Computed values

We ran r²SCAN+rVV10 on monoclinic L-histidine (C6H9N3O2) and found that its E_f is -0.33 eV/atom.

We ran r²SCAN+rVV10 on SrSbAs (#11) and found that its N_4d(EF) of Sr in states/(eV·Sr atom) is 0.16, its N_5s(EF) of Sb in states/(eV·Sb atom) is 0.027, its N_5p(EF) of Sb in states/(eV·Sb atom) is 0.28, its N_4s(EF) of As in states/(eV·As atom) is 0.025 and its N_4p(EF) of As in states/(eV·As atom) is 0.28.

We ran r²SCAN+U+rVV10 on CoLiRbCl4 (#11) and found that its computed minimum direct band gap is 3.41 eV.

We ran DFT-r2SCAN on Rh2FeV (#123) and found that its Re εr at 633 nm wavelength is 8.0 and its imaginary part of the relative permittivity at 633 nm is 49.